We ran transition-state theory on ωB97M-V//r2SCAN+rVV10 on the reaction O-H* + AlMe2(OiPr) → O-AlMe2* + iPrOH (AlMe2(OiPr) = isopropoxodimethylaluminium) at a full inhibitor layer of (dimethylamino)trimethylsilane (bound by SiMe3(NMe2) + H* → SiC3H9* + C2H7N; 2.8 per nm²) on amorphous SiO2 surface with an OH density of 4.1 nm⁻² (1.45 nm² cell, gas at 10 Pa) (remark: not checked against measurements; one patch of a glass that a learned potential made; the slab has a lower form; with estimated vibrations) and found that its Ea(from adsorbed state, 250 °C) in the Arrhenius rate law is 0.63 eV, its log10 of the forward rate constant from the adsorbed state (s⁻¹) at 250 °C is 3.0, its log10 of the backward rate constant (s⁻¹) at 250 °C is 4.2 and its log10 γ (γ = reaction probability per collision) at 250 °C is -8.5.